Computed values

the reaction N2O* → N2* + O* on Ru(0001) precovered with 1.3 hfac per nm², 1.59 nm² cell, hfac: hexafluoroacetylacetonate / RPBE//rev-vdW-DF2 (remark: the clean surface's cell may differ in width) / energy of the transition state less that on the clean surface, both relative to the gas 0.23 eV